Simulation summary

r²SCAN+rVV10 gives the reaction OH* + triazole → C2H2N3* + H2O (triazole = 1,2,4-triazole) on a-HfO2 with a surface OH coverage of 6.7 per nm² (A = 1.19 nm² per cell) (remark: one patch of a glass that a learned potential made) a Bader charge of the reacting Hf atom at the transition state of 2.73 e, a Bader charge of the reacting O atom at the transition state of -1.24 e and a Bader charge of the reacting H atom at the transition state of 0.60 e.